Calculated properties

DFT-PBE run on Al2NiRu [Fm-3m, No. 225], Mn atom occupying a Ni lattice site, 1 in 8 finished: substitution energy = 0.77 eV